{"compound": "HfSi3O8", "space_group": "C2/m", "system": "N_O defect (site 2 of 3), 12.5% N-doped", "method": "SCAN", "total spin magnetic moment of the cell [Bohr magnetons]": 1, "largest local spin magnetic moment μ_spin [Bohr magnetons]": 0.305}
{"compound": "Cu2AlGaSe4", "space_group": "I-4", "system": "Sb substituting for Se, 1 in 16", "method": "GGA-PBE", "remark": "doubtful", "total spin magnetic moment of the cell [Bohr magnetons]": 0.095, "largest local spin magnetic moment μ_spin [Bohr magnetons]": 0.013}
{"compound": "SbI3Cl8", "space_group": "P-1", "system": "O_Cl defect (site 2 of 4), on 1 of 24 sublattice sites", "method": "r2SCAN+D3(BJ)-ATM", "total spin magnetic moment of the cell [Bohr magnetons]": 1, "largest local spin magnetic moment μ_spin [Bohr magnetons]": 0.409}
{"compound": "Cd3Zn3TeS2Se3", "space_group": "P31m", "system": "neutral V_Cd defect, periodic cell with 36 atoms", "method": "vdW-DF-C09", "remark": "doubtful: the moment doesn't fit the electron count, so bands are partly filled on this k-mesh", "total spin magnetic moment of the cell [Bohr magnetons]": 0.650, "largest local spin magnetic moment μ_spin [Bohr magnetons]": 0.165}
{"compound": "Ge2SiN4", "space_group": "Cc", "system": "neutral V_Ge defect (site 2 of 2), periodic cell with 28 atoms", "method": "GGA-PBEsol", "total spin magnetic moment of the cell [Bohr magnetons]": 3.999, "largest local spin magnetic moment μ_spin [Bohr magnetons]": 0.485}
{"compound": "ferroelectric LiTaO3", "space_group": "R3c", "system": "Hf_Ta defect, on 1 of 8 sublattice sites", "method": "GGA-PBE", "remark": "doubtful", "total spin magnetic moment of the cell [Bohr magnetons]": 0.999, "largest local spin magnetic moment μ_spin [Bohr magnetons]": 0.083}
{"compound": "CdZn2Te3", "space_group": "P3m1", "system": "In_Zn defect (site 1 of 2), on 1 of 8 sublattice sites", "method": "r²SCAN", "remark": "doubtful: the moment doesn't fit the electron count, so bands are partly filled on this k-mesh", "total spin magnetic moment of the cell [Bohr magnetons]": 0.667, "largest local spin magnetic moment μ_spin [Bohr magnetons]": 0.142}
{"compound": "BaHfS3", "space_group": "I4/mcm", "system": "neutral V_Hf defect, periodic cell with 30 atoms", "method": "r²SCAN", "remark": "doubtful: the moment doesn't fit the electron count, so bands are partly filled on this k-mesh", "total spin magnetic moment of the cell [Bohr magnetons]": 1.825, "largest local spin magnetic moment μ_spin [Bohr magnetons]": 0.133}
{"compound": "GaAlO3", "space_group": "R-3", "system": "Co_Ga defect, on 1 of 8 sublattice sites", "method": "GGA-PBE", "total spin magnetic moment of the cell [Bohr magnetons]": 4, "largest local spin magnetic moment μ_spin [Bohr magnetons]": 2.999}
{"compound": "Ga4Se3S", "space_group": "P3m1", "system": "Zn substituting for Ga (site 4 of 4), under +2% of biaxial strain in the (0001) plane, 1 in 16", "method": "PBE+D3(BJ)", "remark": "doubtful: the moment doesn't fit the electron count, so bands are partly filled on this k-mesh", "total spin magnetic moment of the cell [Bohr magnetons]": 0.555, "largest local spin magnetic moment μ_spin [Bohr magnetons]": 0.024}
{"compound": "ZrTiS4", "space_group": "Pmmn", "system": "Bi_Ti defect, on 1 of 4 sublattice sites", "method": "optB86b-vdW", "remark": "doubtful", "total spin magnetic moment of the cell [Bohr magnetons]": 0.004, "largest local spin magnetic moment μ_spin [Bohr magnetons]": 0.001}
{"compound": "Zr2TiGeO8", "space_group": "Pmmm", "system": "N_O defect (next to 2 Ge and 1 Zr), on 1 of 24 sublattice sites", "method": "GGA-PBE", "total spin magnetic moment of the cell [Bohr magnetons]": 1, "largest local spin magnetic moment μ_spin [Bohr magnetons]": 0.585}
{"compound": "Al4PN3", "space_group": "P-43m", "system": "neutral Al_i defect, periodic cell with 32 atoms", "method": "GGA-PBEsol", "remark": "doubtful", "total spin magnetic moment of the cell [Bohr magnetons]": 0.184, "largest local spin magnetic moment μ_spin [Bohr magnetons]": 0.013}
{"compound": "Li16Nb2N8O", "space_group": "R-3", "system": "neutral V_Li defect (next to 6 Li and 4 N), periodic cell with 27 atoms", "method": "GGA-PBE", "total spin magnetic moment of the cell [Bohr magnetons]": 0.999, "largest local spin magnetic moment μ_spin [Bohr magnetons]": 0.147}
{"compound": "Sn2S3Se", "space_group": "Ima2", "system": "As substituting for Se, 1 in 4", "method": "GGA-PBEsol", "remark": "doubtful", "total spin magnetic moment of the cell [Bohr magnetons]": 0.332, "largest local spin magnetic moment μ_spin [Bohr magnetons]": 0.083}
{"compound": "wurtzite AlN", "system": "C_N defect, 6.25% C-doped", "method": "r²SCAN", "total spin magnetic moment of the cell [Bohr magnetons]": 0.999, "largest local spin magnetic moment μ_spin [Bohr magnetons]": 0.315}
{"compound": "InGaAlN3", "space_group": "Imm2", "system": "neutral In vacancy, 30-atom cell", "method": "GGA-PBE", "total spin magnetic moment of the cell [Bohr magnetons]": 3, "largest local spin magnetic moment μ_spin [Bohr magnetons]": 0.653}
{"compound": "Sc3Al2N5", "space_group": "R-3m", "system": "Mg_Al defect, 25% Mg-doped", "method": "GGA-PBE", "remark": "doubtful", "total spin magnetic moment of the cell [Bohr magnetons]": 0.081, "largest local spin magnetic moment μ_spin [Bohr magnetons]": 0.034}
{"compound": "GeSi2N4", "space_group": "Pm", "system": "neutral V_N defect (site 8 of 8), periodic cell with 28 atoms", "method": "r²SCAN", "remark": "doubtful", "total spin magnetic moment of the cell [Bohr magnetons]": 0.500, "largest local spin magnetic moment μ_spin [Bohr magnetons]": 0.130}
{"compound": "CdInAlO4", "space_group": "R3m", "system": "neutral Cd vacancy, 28-atom cell", "method": "GGA-PBE", "total spin magnetic moment of the cell [Bohr magnetons]": 2, "largest local spin magnetic moment μ_spin [Bohr magnetons]": 0.345}
{"compound": "Ga2AlP3", "space_group": "P3m1", "system": "Pb_Ga defect (site 3 of 4), on 1 of 12 sublattice sites", "method": "GGA-PBEsol", "remark": "doubtful", "total spin magnetic moment of the cell [Bohr magnetons]": 0.250, "largest local spin magnetic moment μ_spin [Bohr magnetons]": 0.027}
{"compound": "Ge3Si3N8", "space_group": "P31c", "system": "Al_Si defect, on 1 of 6 sublattice sites", "method": "PBE+D3(BJ)", "remark": "doubtful", "total spin magnetic moment of the cell [Bohr magnetons]": 0.500, "largest local spin magnetic moment μ_spin [Bohr magnetons]": 0.130}
{"compound": "B-type Sc2O3", "space_group": "C2/m", "system": "neutral V_Sc defect (site 1 of 3), periodic cell with 30 atoms", "method": "r²SCAN", "total spin magnetic moment of the cell [Bohr magnetons]": 3, "largest local spin magnetic moment μ_spin [Bohr magnetons]": 0.727}
{"compound": "AlBN2", "space_group": "P-4m2", "system": "neutral V_N defect, -1.2% biaxial strain in the (001) plane, 64-atom supercell", "method": "GGA-PBE", "total spin magnetic moment of the cell [Bohr magnetons]": 1, "largest local spin magnetic moment μ_spin [Bohr magnetons]": 0.129}